According to DFT (PBEsol), InScNP (space group R3m) has a length of lattice vector a of 3.757 Å and a cell length c of 18.81 Å.

According to DFT (r2SCAN), a Zn(Al) center (site 3 of 5) in Al5P2As3 (space group R3m) (1 in 15) has a length of lattice vector a of 3.945 Å, a cell length c of 48.60 Å, an avg. dopant–NN distance (4 neighbors) of 2.424 Å and a ΔV/V (per-atom volumes) of -0.189 %.